Calculated properties

* NiWTi2 in Fm-3m, under uniaxial strain of +1.5% in the [001] direction: EAM (force field) energy relative to the unstrained cell 0.582 meV/atom, uniaxial stress, positive in tension 0.782 GPa
* ZnO2 in Pa-3, +1% biaxial strain in the (001) plane: AM05 energy relative to the unstrained cell 1.577 meV/atom, mean in-plane stress, positive in tension 2.448 GPa